alpha-magnesium | PBEsol (remark: doubtful) | average distance from each atom to its closest neighbor 3.147 angstrom | c lattice constant 5.106 angstrom [observed: a = 3.2, c = 5.2 Å (hexagonal, 293 K)]
In$_{4}$Sb$_{3}$As in Cm | PBE | average distance from each atom to its closest neighbor 2.782 angstrom | a-axis length 17.10 angstrom | unit-cell parameter b 4.609 angstrom | c lattice constant 7.966 angstrom | β (conventional cell) 117.7 ° | average distance d$_{avg}$ from In to the 4 nearest atoms 2.827 angstrom
Hf$_{2}$Br$_{3}$Cl$_{3}$ in P$\bar{6}$2m | PBE+D3(BJ) (remark: doubtful) | average distance from each atom to its closest neighbor 2.583 angstrom